First-principles data

r2SCAN meta-GGA predicts that SrCo$_2$Ga$_9$ (P6/mmm, No. 191) has a field gradient Vzz (Sr) of -1.15 ×10²¹ V/m², a field gradient's asymmetry (Sr) of 0.00, a quadrupole coupling size (Sr) of 8.47 MHz, a highest NQR line (Sr) of 1.41 MHz, a field gradient Vzz (Co) of -1.94 ×10²¹ V/m² and a field gradient's asymmetry (Co) of 0.00.